Q: What does DFT-r2SCAN give for Ba<sub>3</sub>Pt<sub>4</sub>Bi<sub>4</sub>(013) (Immm, no. 71)?
A: The work function Φ is 2.9 eV.

Q: What does the study of adsorption in the RPA (on RPBE's orbitals and structures) give for NbNiAl(100) (Amm2, no. 38)?
A: The ΔE<sub>RPA</sub>(top − best non-top site) for CO is 0.27 eV.

Task: estimate the DFT-r2SCAN result for Ba3Pt2Sb3 (P-62m).
Answer: K<sub>0</sub> 39 GPa

Task: estimate the DFT-r2SCAN result for Gd<sub>3</sub>AlO (P4/mbm, no. 127).
Answer: G-modulus 38 GPa and modulus of elasticity in tension 98 GPa

Q: What does DFT-r2SCAN give for Ni<sub>3</sub>AlO<sub>6</sub> (P2<sub>1</sub>/m, no. 11)?
A: The volumetric mass density is 5.16 g/cm^3 and the E<sub>coh</sub> per atom is 5.00 eV per atom.

Task: estimate the DFT-HSE06 result for SrWN<sub>3</sub> (C2/m, no. 12).
Answer: computed VBM–CBM gap 2.2 eV

Task: estimate the DFT-r2SCAN result for La<sub>9</sub>Ni<sub>5</sub>O<sub>19</sub> (Imma, no. 74).
Answer: volumetric mass density 7.06 g/cm^3, energy above the convex hull of competing phases 1 meV/atom, E<sub>coh</sub> per atom 6.31 eV per atom and DOS at the Fermi level 0.10 per eV per atom

Task: estimate the DFT-r2SCAN result for NbSb<sub>3</sub>O<sub>7</sub>(110) (C222<sub>1</sub>, no. 20) (remark: perhaps lowered by a distortion).
Answer: surface formation energy 0.0 J m-2

Task: estimate the DFT-r2SCAN result for LaRhIn<sub>2</sub> (Cmcm, no. 63).
Answer: average energy of a set of vacancies 1.14 eV

Task: estimate the r2SCAN+rVV10 result for KAgZrS<sub>3</sub> (Cmc2<sub>1</sub>, no. 36) (spin polarization neglected).
Answer: mean atomic volume 23 Å³/atom

Q: What does r2SCAN+rVV10 give for the (001) surface of ZrMo2O8 (C2/c) (remark: about 0.8 eV more on a face of like energy)?
A: The semilocal EA is 5.08 eV and the semilocal ionization energy is 8.41 eV.

Q: What does DFT-r2SCAN give for Co<sub>4</sub>Ga<sub>3</sub>Pb(0001) (R-3m, no. 166)?
A: The ΔE_C* (r2SCAN) is 2.064 eV, the CH<sub>3</sub> adsorption energy (r2SCAN) is 0.92 eV and the atomic carbon adsorption energy minus CH<sub>3</sub> adsorption energy from the r²SCAN meta-GGA is 1.15 eV.

Q: What does r2SCAN+rVV10 give for the (110) surface of UB12 (Fm-3m)?
A: The surface formation energy is 3.6 J m-2.

Q: What does DFT-r2SCAN give for YPt<sub>2</sub>Sn(21-30) (P6<sub>3</sub>/mmc, no. 194)?
A: The surface formation energy is 1.4 J m-2.

Q: What does r2SCAN+U, without spin-orbit coupling, averaged at 300 K, over all directions give for pyrophanite (MnTiO3) (R-3)?
A: The mean hole effective mass m<sub>h</sub>* is 6.35 m_e.

Task: estimate the DFT-r2SCAN result for Al1 Cu4 Dy1 (P3m1).
Answer: volumetric mass density 8.13 g/cm^3 and DOS at the Fermi level 0.558 per eV per atom